Computed values

Crystal & Symmetry & Case & Method & Result \\
\hline
niobium molybdenum selenide (NbMo3Se8) & Pmm2 & -3% strain applied along the [001] axis & r2SCAN+D3(BJ) & maximum first-shell Nb–neighbour separation r_max 2.562 Å; strain averaged over the two transverse directions 0.689 % \\
BaSrZr2O6 & P4/mmm & P4/mmm order with 67% unlike pairs & PBE & calculated bandgap 3.28 eV \\